First-principles data

A neutral Ti vacancy (Vac_Ti) (15-fold site) in Ti6V7 (space group No. 166) (V-rich environment, 52 atoms per supercell) was studied in DFT (r2SCAN), where its formation enthalpy equals 3.3 eV.
A substitutional Ni impurity at the Cd site (Ni_Cd) in chalcopyrite cadmium silicon phosphide (substitution level 1/10) was studied in DFT-PBEsol, where its substitution energy E_sub equals 0.7 eV.
The neutral H interstitial (H_i) in TlTaF6 (space group No. 148) (32-site supercell, all Δμ = 0 relative to the elemental phases) was studied in N12 (remark: doubtful: it includes the strain energy of another functional's geometry), where its formation enthalpy equals 2.3 eV.
BaCuSbSe3 (space group No. 11) was studied in hybrid DFT (HSE06), where its cell volume per atom equals 27 Å³/atom.
A neutral vanadium-on-Ti antisite defect in TiV2Sn (space group No. 131) (calculated in a cell of 32 atoms) was studied in DFT-PBEsol, where its N(E) within ~0.4 eV of E_F equals 1.354 states/eV per atom.
Within DFT (LDA), a neutral Si-on-Al antisite defect (Si_Al) in Sc3MnAl3Si2 (space group No. 157) (calculated in a cell of 27 atoms) (remark: not the ground state) is found to have a N(E) within ~0.4 eV of E_F of 0.577 states/eV per atom, a degree of spin polarisation around E_F of -38.86 %, a net magnetic moment of the simulation cell (spin only) of 2.774 μB and a maximum local spin moment of 1.333 μB.
Mn substituting for Ru (14-fold site) in CaNb2Ru3 (space group P4/mmm) (1 in 12) was studied in AM05, where its N(E) within ~0.4 eV of E_F equals 0.552 states/eV per atom.
A substitutional Se impurity at the S site (Se_S) (site 4 of 4) in Sc5S7 (space group No. 12) (substitution level 1/21) was studied in DFT (LDA) (remark: doubtful: it includes the strain energy of another functional's geometry), where its substitution energy E_sub equals 0.7 eV.